crystal; space group; method; calculated band-gap energy [eV]
tetragonal FeGa2Se4; I-42m, #121; DFT-PBE; 0.00
Sr2ZrSnO6; P4mm; BLYP; 1.62